Calculated properties

1. periclase (MgO), Li_Mg–N_O pair, charge 0, spin 1, about C2v symmetry, nucleus: Mg with 5 O at 2.03 to 2.12 Å and 1 N at 2.19 Å, 2.19 Å from the atom with the most spin, mean of 4 alike: HSE06 ∫(ρ↑ − ρ↓) dV over the atom's Voronoi cell 0.007 electrons, s-orbital spin population in the atom's PAW sphere -0.001 electrons, d-orbital spin population in the atom's PAW sphere 0.002 electrons
2. amorphous ternary oxide containing gallium and zinc in a mole ratio of 1 to 2, Zn atom (bonded to 4 O; 2.85 Å from the defect) at interstitial H (charge -1; as H on metal; nearest metals Zn at 1.6 Å, Zn at 1.7 Å, Ga at 2.5 Å, Zn at 2.9 Å and Zn at 2.9 Å): r2SCAN (remark: not checked against measurements; a learned potential made the glass; usually not the lowest form at this charge; includes a lasting rearrangement of the glass; without the cell's charged background, about 0.2 eV higher per unit of positive charge; with the core hole its sign may differ) initial-state Zn 1s core-level binding energy shift relative to the Zn average in the defect-free film -0.11 eV, initial-state Zn 1s core-level shift (CLS) from the same atom's binding energy in the pristine structure -0.13 eV
3. rutile (TiO₂), Mn_Ti defect, charge -1, spin 2, about D2h symmetry, nucleus: O with 3 Ti at 1.95 Å, 4.55 Å from the atom with the most spin, mean of 2 alike: PBEsol on HSE06 geometries isotropic ¹⁷O HFCC -0.21 MHz, anisotropic ¹⁷O hyperfine coupling constant b (A∥ = a + 2b) -0.23 MHz, ¹⁷O quadrupolar coupling constant C_Q 0.79 MHz, ∫(ρ↑ − ρ↓) dV over the atom's Voronoi cell 0.005 electrons
4. amorphous ternary oxide containing indium and zinc in a mole ratio of 1 to 2, Zn atom (bonded to 4 O; 3.19 Å from the defect) at an O vacancy (charge 0; the missing O was bonded to 2 In and 2 Zn; nearest metals Zn at 1.5 Å, Zn at 1.6 Å, In at 2.3 Å, In at 2.6 Å and Zn at 2.9 Å): r2SCAN (remark: such values missed their lab check; a learned potential made the glass) ⁶⁷Zn C_Q 27.4 MHz, EFG asymmetry parameter η 0.17
5. reaction Ni2Al3(s) + Ni(EtCp)2(g) → 3 NiAl(s) + 19/2 C(s) + 9/2 CH4(g): optB88-vdW//rev-vdW-DF2 (remark: this method missed its lab check, putting depositions too far uphill) electronic energy of reaction -6.61 eV, reaction free energy ΔG(T = 200 °C, p_i = 1 bar for each gas) -8.73 eV, reaction free energy ΔG(T = 300 °C, p_i = 1 bar for each gas) -9.11 eV, reaction free energy ΔG(T = 400 °C, p_i = 1 bar for each gas) -9.48 eV
6. wurtzite-type GaN with indium substituted on 8.33% of the cation sites, (0001)-oriented film at +3% epitaxial strain, biaxial, one Ga₄₄In₄N₄₈ special quasirandom structure, uniform switching through the hexagonal layered (h-BN-type) phase: r²SCAN+rVV10 (remark: this method missed its lab check; real films switch at far lower fields) intrinsic coercive field for forward switching, from the steepest slope of the energy path 34.0 MV/cm, E_c,int from the path's maximum slope, backward direction 33.9 MV/cm
7. amorphous InGaZnO4 with 6.9 OH per nm², band of the O-H stretch of weakly hydrogen-bonded OH bonded to Ga (one mode per cell) at the reacting site after the step O-H* + AlMe3 → O-AlMe2* + CH4, 1.2 nm² cell: r²SCAN+rVV10 (remark: not checked against measurements; one small patch, and a learned potential made the glass; the product may have lower forms) per-cell infrared absorption intensity for light polarized normal to the surface 17 km/mol
8. polar orthorhombic (Pca21) ZrO2 with Zn on 3.12% of the cation sites and compensating vacancies on 1.56% of the O sites, (111) film at 0% biaxial strain, one quasi-random Zr31ZnO63 cell, uniform polarization reversal with oxygen crossing the cation planes, through Pbcm: r2SCAN (remark: the same calculation in r2SCAN+rVV10 missed its lab check; real films switch at far lower fields) intrinsic coercive field for forward switching, from the steepest slope of the energy path 14.6 MV/cm, E_c,int from the path's maximum slope, backward direction 14.1 MV/cm
9. InP (No. 186), wurtzite, (101̄0)[1̄21̄0] shear, all other stress components relaxed: HSE06 on r²SCAN geometries (remark: on a coarse k-mesh that may miss the band edges) E_g at σ_max(r2SCAN) 0.73 eV
10. aqueous cleavage of the Si-O bond of Si(OSiH3)2(SiH3)-OSiH3 (a cluster model of silicon's native oxide) by H3PO4, extra explicit waters: 3, etchant: 1 M, mechanism: associative: ωB97M-V/C-PCM//B3LYP-D4 (remark: this method missed its lab check) ΔG of the reactant complex vs. separated reactants (25 °C) 37.4 kJ mol⁻¹, ΔG_TS1 relative to the sum of the isolated reactants (Si–O bond making, T = 25 °C) 84.4 kJ mol⁻¹, free energy ΔG of the reaction intermediate referenced to infinitely separated reactants (adduct, 25 °C) 80.5 kJ mol⁻¹, relative Gibbs energy of the post-reaction complex (25 °C, separated reactants as zero) 45.6 kJ mol⁻¹
11. BPSG with an atomic ratio B:P:Si = 3:2:14 (modeled as Si₂₈B₆P₄O₇₅), reaction P-O + H2S → P-SH + H-O of one molecule with one P-O bond, single site picked for low TS energy, d(P–O) = 1.58 Å, attacked P coordination 4 O, leaving O coordination 1 P + 1 Si, ∠P–O–Si = 131°: r²SCAN+rVV10 (remark: this method missed its lab check on reaction energies; the glass is a bond-switching model) E(product) − E(empty glass) − E(free molecule) 0.02 eV
12. (101)-oriented alpha-cristobalite SiO₂ with 4.9 Q3 Si-OH surface sites per nm², band of the bend of OH bonded to Si (mixed with the Si-O stretch of OH bonded to Si; motion of the slab's own bonds; the 3rd highest in wavenumber of 3 such; 2 modes per cell) at the reacting site before the step Zr-O-H* + HfCl4 → Zr-O-HfCl3* + HCl (earlier: ZrCl4 binds at O-H and loses Cl as HCl, then H2O replaces the grafted group's Cl with OH, releasing HCl (three times)), 1.6 nm² surface cell: PBEsol (remark: not checked against measurements) per-cell infrared absorption intensity for light polarized normal to the surface 28 km/mol
13. acac_ad + HCOOH_ad → Hacac_ad + HCOO_ad on the (100) surface of Ir, Hacac: acetylacetone (enol), acac: acetylacetonate: rev-vdW-DF2 (remark: not checked against measurements) Δ_rE for separately adsorbed species -0.68 eV
14. the reaction Rh(acac)(cod)* → Rh(cyclo[CH2CH2CHCHCH2CHCHCH])(acac)* + H* on Rh(211) precovered with 1.1 acac per nm², 1.78 nm² cell, acac: acetylacetonate, cod: 1,5-cyclooctadiene: rev-vdW-DF2 (remark: this method missed its lab check on clean surfaces' barriers) reaction barrier measured from the adsorbed reactant 0.50 eV, TS energy vs. gas-phase reactant -2.99 eV
15. bare Ta(110) surface, ordered monolayer of the phosphonic acid C2H7O3P (R-PO(OH)2 → RPO3H* + ½ H2, R = ethyl), 3.72 molecules/nm², 2 per cell: optB88-vdW on rev-vdW-DF2 geometries (remark: this kind of calculation missed its lab check; such changes were mostly too negative; noisy by about 0.05 eV) work function change upon coating -2.85 eV
16. interstitial C near the interface between nitrided SiO₂ and the polar faces of 4H-SiC, 5.9 Å into the 4H-SiC from interface 1, the Si face, (0001), of 4H-SiC against nitrided SiO2, bonded to 1 C + 2 Si at charge +2, bonded to 1 C + 3 Si at charge -2: HSE06 (remark: one site in one model; its rebonding leaves an atom further out short of a bond; this method missed its lab check) E_opt(-1 → -2) above E_V of 4H-SiC 3.07 eV, structural relaxation energy after vertical charging, q = -1 to q = -2 0.50 eV, E_opt(-2 → -1) above E_V of 4H-SiC 2.06 eV, structural relaxation energy after vertical charging, q = -2 to q = -1 0.51 eV, ΔQ between the relaxed geometries of charge states -1 and -2 1.3 amu^½ Å
17. bare WC(0001), ending in W, ordered monolayer of the amine C10H6F17N (R-NH2 → RNH2*, R = 1H,1H,2H,2H-perfluorodecyl), 2.73 molecules/nm², 1 per cell: rev-vdW-DF2 (remark: this kind of calculation missed its lab check) film thickness from the topmost atom of the uncoated substrate to the topmost atom of the monolayer, ignoring hydrogen 11.4 Å
18. Mo (No. 229), (100) cleavage through a layer of substitutional Al on Mo sites, Al areal density 2.52 nm⁻², i.e. 1 per 4 in-plane primitive cells, uncharged cell, interlayer spacing 1.58 Å at the cut: r²SCAN+rVV10 on r²SCAN geometries (remark: not checked against measurements; r2SCAN probably overstates the clean faces' magnetism) relaxed work of separation W_sep (both surfaces combined) 6.95 J/m^2
19. cubic CdTe, Ag_Cd–P_Te pair, charge -1, C3v symmetry, local vibrational mode: the 2nd highest of 2: r2SCAN kinetic energy distribution (KED) fraction for the P atom in the defect 0.84, normalized kinetic energy distribution (KED) weight in the mode for a neighboring Ag atom 2.52 Å away from the defect's P 0.05, greater of the fractional contributions to the mode kinetic energy from the 2 Cd neighbours 2.53 Å away from the P of the defect 0.04, mode KE fraction on one Cd at 2.53 Å from defect P (lower of 2 values) 0.04, kinetic energy fraction of the mode localized on a Cd neighbor at 2.52 Å from the defect P 0.02, angular deviation from ⟨111⟩ of the motion of the phosphorus atom in the defect 7 °
20. cyclo[CH(SiI₂)CHCHCHCH]* → cyclo[CH(SiI)CHCHCHCH]* + I* on the Si-terminated ZrSi₂(021) surface (axes c < a < b): r²SCAN+rVV10//rev-vdW-DF2 (remark: not checked against measurements) Δ_rE for separately adsorbed species -1.19 eV
21. amorphous mixed oxide of indium, gallium and zinc in the atomic proportions 1:4:1, Ga atom (neighbours O at 1.82, 1.85, 1.87 and 1.90 Å; nearest metal Zn at 2.98 Å), sample 5, generated by quenching, no defect introduced: HSE06 ΔSCF on r²SCAN geometries (remark: not checked against measurements; a learned potential made the glass) Ga 2p core-level binding energy shift relative to the Ga average in the defect-free film -0.05 eV
22. reaction Ru(Me-amd)2(CO)2* → Ru(CH3NC(CH3)NCH2)(Me-amd)(CO)2* + H* on Al-terminated RuAl(100) precovered with 4.3 C2H5 per nm², 1.61 nm² cell, Me-amd: N,N'-dimethylacetamidinate: RPBE//rev-vdW-DF2 (remark: the reactant is unbound in this method, so this means little) reaction barrier measured from the adsorbed reactant 3.67 eV
23. tetragonal SrTiO₃, vanadium-for-titanium substitution, total spin moment of 1 μB in the 0 charge state and 2 μB in the -1 charge state: HSE06 (remark: the carrier changes its orbital on the way; depends on the cell's size; may include a distortion of the host itself; from an extrapolated curve; such barriers missed their lab check, and real ones can be far lower) classical h⁺ capture barrier (CCD curve crossing, q_initial = -1) 0.62 eV
24. reaction 5 Ti(CH₃CH(CH₃)O)4(g) + 6 Si₂Cl₆(g) → Ti₅Si₃(s) + 9 SiCl₄(g) + 20 CH₃C(CH₃)O(g) + 10 H₂(g): rev-vdW-DF2 (remark: this method missed its lab check, putting depositions too far uphill) electronic energy of reaction 29.40 eV, reaction free energy ΔG(T = 200 °C, p_i = 1 bar for each gas) 5.51 eV, reaction free energy ΔG(T = 300 °C, p_i = 1 bar for each gas) 1.31 eV, reaction free energy ΔG(T = 400 °C, p_i = 1 bar for each gas) -2.87 eV